Computed values

crystal	space group	system	functional	remark	result
Σ51 (551)[1-10] symmetric tilt grain boundary in rock-salt ZrN	-	-	DFT (PBEsol)	not checked against measurements	W_sep (work of separation) 3.77 J m-2
removal of one neutral fluorine atom from gaseous CF3Br⁻ to leave CF2Br⁻	-	-	ωB97M-V//ωB97X-D3(BJ)	not checked against measurements	energy change on dissociation at 0 K 3.71 eV
AlMe3 adsorbed on fluorinated β-Ga2O3(010), with 2.9 terminal F and 8.7 bridging F per nm²	-	adsorbed without dissociation, 0.73/nm²	HSE06-D3//r2SCAN+rVV10	not checked against measurements; partly dissociated, with a bond stretched by over 18%; the surface is metastable, as it has a lower form; at best metastable, as a reacted form is lower in r2SCAN+rVV10	Ead with ½ E(Al2Me6) as the gas-phase reference -1.52 eV
fragmentation of adsorbed SiCl2N(CH3)2 into N(CH3)2 and SiCl2 adspecies on Si-terminated NiSi2(111)	-	-	optB88-vdW//rev-vdW-DF2	the same calculation in rev-vdW-DF2 missed its lab check	activation barrier relative to the adsorbed reactant 0.54 eV
Si-O hydrolysis aided by H2NCH2CH2NH2 (aqueous, SiO2 modeled as the cluster Si(OSiH3)2(OH)-OSiH3)	-	associative pathway, 3 additional explicit waters, etchant concentration 1 mol/L	LC-ωPBE-D3(BJ)/SMD//B3LYP-D4	this method missed its lab check	ΔG‡ at 25 °C (maximum rise in G from the reactants or any prior minimum) 50.6 kJ mol⁻¹; log₁₀(k_TST/s⁻¹) per bond (25 °C, [etchant] = 1 M) 3.9
polar orthorhombic (Pca21) ZrO2 with Ga on 6.25% of the cation sites and F on 3.12% of the anion sites	-	stress-free, one quasi-random Zr30Ga2O62F2 cell	r2SCAN+rVV10	-	theoretical density 5.989 g/cm^3; effective frequency of the polar phonons 299 cm⁻¹
a Si dangling bond (backed by three Si) with added H near the interface of Si2N2O on Si(001)	-	1.0 Å into the Si from interface 2	HSE06 hybrid DFT	one site in one model	net spin polarization N↑ − N↓ in charge state 0 0.00 μ_B
an isolated pair of neutral Cl and Zn atoms	-	lowest electronic state found, head-on collision, by centre-of-mass energy	scalar-relativistic CCSD(T)	not checked against measurements	minimum approach distance at an energy of 1000 eV 0.4984 Å; minimum approach distance at an energy of 3000 eV 0.331 Å
(101) surface of α-cristobalite SiO2 with 4.9 Q³ silanols/nm²	-	cell's unreacted O-H bonds (4, held in place) around the step O-H* + HfCp(NMe2)3 → O-Hf(C5H5)(NMe2)2* + HNMe2, 1.6 nm² supercell	PBEsol Born charges	not checked against measurements; the product may have lower forms; rough, from few k-points	total IR absorption intensity of these bonds' stretches in the step's product state (E-field along the surface normal) 14 km/mol
TaC (tantalum carbide)	Fm-3m, no. 225	neutral carbon vacancy defect, referenced to elemental C	PBEsol on rescaled r2SCAN geometries	not checked against measurements	energy of formation 0.39 eV
the reaction Mo((CH3)3CN)(N(CH3)2)* → Mo(N(CH3)2)* + (CH3)3CN* on Mo(321)	-	-	RPBE//rev-vdW-DF2	a ligand is bound by another atom than usual	activation barrier relative to the adsorbed reactant 0.58 eV
hexagonal gallium nitride	-	potassium incorporated on the gallium sublattice	DD-RSH-CAM	-	shortest K–N bond length, q = +1 2.33 Å; off-center distance of the K dopant, charge state +1 0.18 Å; shortest K–N bond length, q = 0 2.31 Å; off-center distance of the K dopant, charge state 0 0.19 Å; shortest K–N bond length, q = -1 2.29 Å; off-center distance of the K dopant, charge state -1 0.16 Å
the gas-phase silylation SiH2Cl2 + SiH2Cl2 → SiHCl2SiHCl2 + H2	-	-	PW6B95-D3(BJ)//ωB97X-D3(BJ)	not checked against measurements	enthalpy of activation at 298 K (singlet pathway, from separated reactants) 263.2 kJ mol⁻¹
amorphous HfO2 with 6.7 OH per nm²	-	reaction [I]* + HfCp(NMe2)3 → NMe2* + [I]Hf(C5H5)(NMe2)2 (HfCp(NMe2)3 = (cyclopentadienyl)tris(dimethylamido)hafnium) at a full inhibitor layer of iodoethane (bound by EtI → C2H5* + I*; 1.7 per nm²), less one molecule per cell,, 1.19 nm² cell	ωB97M-V//r2SCAN+rVV10	not checked against measurements; one patch of a glass that a learned potential made	TS energy relative to separated reactants 0.25 eV; transition-state energy relative to the adsorbed state 1.78 eV
silylation channel of the gas-phase CuI + SiH4 reaction leading to Cu(SiH3) + HI	-	-	transition-state theory with Eckart tunneling on CCSD(T)//ωB97X-D3(BJ)	not checked against measurements; its basis overbinds saddles with such heavy atoms, so the barrier is probably too low	base-10 logarithm of the limiting high-pressure rate constant k∞ in cm³ molecule⁻¹ s⁻¹ at 100 °C -24.0; base-10 logarithm of the limiting high-pressure rate constant k∞ in cm³ molecule⁻¹ s⁻¹ at 200 °C -20.7; base-10 logarithm of the limiting high-pressure rate constant k∞ in cm³ molecule⁻¹ s⁻¹ at 300 °C -18.7; base-10 logarithm of the limiting high-pressure rate constant k∞ in cm³ molecule⁻¹ s⁻¹ at 400 °C -17.3
bare W(110) surface	-	Mo atom (in F5Mo; bonded to 5 F, and to 2 W of the surface) of the adsorbed product of the step MoF6 → MoF5* + F*, surface coverage 0.88 nm⁻²	r2SCAN+rVV10	the product may have lower forms	shortest Mo–F bond length 1.89 Å; maximum bond distance r_max(Mo–F) 2.07 Å; r(Mo_ads–W_surf) 2.66 Å; vertical position with respect to the top non-H surface atom prior to adsorption 2.1 Å
magnesium aluminate spinel	-	carbon incorporated on the oxygen sublattice	HSE06 hybrid DFT	this charge state isn't settled	shortest C–O bond length, q = +4 1.28 Å; off-center distance of the C dopant, charge state +4 1.54 Å; shortest C–O bond length, q = +3 1.42 Å; off-center distance of the C dopant, charge state +3 1.34 Å; shortest C–Mg bond length, q = +1 2.16 Å; off-center distance of the C dopant, charge state +1 0.20 Å
In-Ga-Zn oxide (amorphous, 1:1:2 metal atomic ratio)	-	Ga atom (bonded to 5 O at 1.84 to 2.29 Å), pristine, quenched model 1	r2SCAN with semicore states	such values missed their lab check; a learned potential made the glass	⁷¹Ga quadrupolar coupling constant C_Q 24.7 MHz
rutile TiO2 with 2 Al for Ti and 1 O vacancy in 16 formula units	-	lowest arrangement found, (101) film clamped to the lattice of SnO2, space group P1, the ideal rutile cell's axes, single domain at 0 K and fixed strain	r2SCAN+rVV10 with PBEsol's Born charges and ε∞	this method missed its lab check; the rutile cell can't hold a distortion that may lower it; for one orientation of the dopants; undoped rutile TiO2 comes out much too soft	out-of-plane εr between E = −1 and +1 MV/cm 83.9; induced out-of-plane polarisation at a field of 1 MV/cm, in the stiffer sense 6.96 μC/cm2; dielectric energy storage density under 1 MV/cm perpendicular to the film for the stiffer field sign 3.44 J/cm³
dissociation of ReS3 into ReS2 and S in the gas phase	-	-	B2GP-PLYP-D3(BJ)//ωB97X-D3(BJ)	not checked against measurements; spin-contaminated	0 K bond dissociation energy 5.25 eV
In-Ga-Zn oxide (amorphous, 2:3:1 metal atomic ratio)	-	O atom (bonded to 2 In and 1 Ga; 2.00 Å from the defect) at an O vacancy holding two H (charge +2; as one H on metal and a hydroxyl; the missing O was bonded to 2 In, 1 Ga and 1 Zn; nearest metals Ga at 1.8 Å, In at 2.2 Å, Zn at 2.5 Å, In at 2.5 Å and In at 3.6 Å)	HSE06 on r2SCAN geometries	such values missed their lab check; a learned potential made the glass	¹⁷O quadrupole coupling constant (C_Q) 5.34 MHz
face-centered cubic silver	-	vacancy-mediated copper diffusion on the silver sublattice, path: the lowest for long-range travel	RPBE	-	Em 0.56 eV
reaction Ti(CH3)2(Cp)* → Ti(CH3)2* + (Cp)* on Al-terminated Al3Ti(110)	-	-	optB88-vdW//rev-vdW-DF2	the same calculation in rev-vdW-DF2 missed its lab check; only an estimate, as no saddle converged	activation barrier relative to the adsorbed reactant 1.21 eV
zinc-blende InP	F-43m	Cu migration by the interstitial mechanism, path: the lowest for long-range travel, charge +1	DD-r2SCAN	-	Em 0.74 eV
In(OH)2(H2O)-OSi(OH)3 (solvent: water)	-	before reaction begins at the bond denoted by the dash	B3LYP-D4/C-PCM	-	distance between the central In and the leaving O 2.059 Å
bare Al(111)	-	reacted SiCl4 (split into Cl3Si (on Al) and Cl (on Al)), coverage 0.91 per nm²	r2SCAN on r2SCAN+rVV10 geometries	other products may be lower	Φ (with adsorbate) 4.91 eV
amorphous In-Ga-Zn oxide (In:Ga:Zn = 4:2:3)	-	Zn atom (bonded to 5 O at 1.90 to 2.46 Å), defect-free, quenched sample 5	HSE06 on r2SCAN geometries	such values missed their lab check; a learned potential made the glass	electric quadrupole interaction constant C_Q(⁶⁷Zn) -25.7 MHz
reaction Co(iPr-dad)* → Co* + iPr-dad* on Co/Si-terminated CoSi(100)	-	iPr-dad: 1,4-diisopropyl-1,4-diazabutadiene	rev-vdW-DF2	the barrier may be too low, as DFT didn't follow the whole path; a much lower path may exist	breaking Co-N bond distance at the TS 3.20 Å; magnitude of the imaginary frequency at the transition state in the rigid-slab approximation 53 cm⁻¹; total net Bader charge of the adsorbed species in the TS geometry -0.94 e; zero-point energy correction to the forward activation energy -0.05 eV
beta-silicon nitride	-	germanium incorporated on the silicon sublattice, charge -1, spin 1/2, about Cs symmetry, nucleus: N with 2 Si at 1.65 to 1.69 Å and 1 Ge at 1.92 Å, 1.92 Å from the atom with the most spin, mean of 2 alike	r2SCAN on HSE06 geometries	this charge is never the stable one; in a test radical the isotropic part was over 25% off the all-electron value	isotropic hyperfine parameter A_iso of ¹⁴N 96.4 MHz; b(¹⁴N) in A∥ = a + 2b 7.30 MHz
SiO2/4H-SiC (polar faces)	-	O atom (bonded to 2 Si at 1.65 to 1.66 Å with an angle of 121°; 2.8 Å from the defect's centre; 1.0 Å into the amorphous SiO2 from the interface at the Si face (0001) of 4H-SiC) at an O dangling bond (backed by one Si) with F in place of the O (charge 0; 3.3 Å into the amorphous SiO2 from the interface at the Si face (0001) of 4H-SiC) in a stack	HSE06 ΔSCF	atoms' shifts narrowly missed their lab check; one small model of the interface	core-level shift (CLS) of O 1s from its mean binding energy inside the pristine (defect-free) amorphous SiO2 -0.81 eV
Ca/Ge co-substituted wurtzite GaN with cation-site fractions of 25% Ca and 25% Ge	-	fully relaxed, single Ga24Ca12Ge12N48 SQS, single domain	HSE06 hybrid DFT	the same calculation in r2SCAN+rVV10 missed its lab check	piezoelectric coefficient d33 6.8 pm/V; piezoelectric coefficient d31 -3.0 pm/V; piezoelectric coefficient d15 -2.6 pm/V; effective piezoelectric coefficient d33,f of a clamped film along c 4.29 pm/V
abstraction SiH(CH3)3(g) + H(g) → SiH(CH2)(CH3)2(g) + H2(g)	-	-	ωB97X-D3(BJ)	-	activation entropy at 298 K and 1 bar relative to the separated reactants on the doublet surface -87.6 J/(mol K); change in zero-point energy on going from the free reactants to the doublet transition state -6.0 kJ mol⁻¹